Compound  Symmetry  Functional  Result
Ti7F27  P1  r2SCAN+U  volume 16.3 Å³ per atom
Os2SrLi2O7  I4/mmm  r²SCAN  formation energy -1.81 eV per atom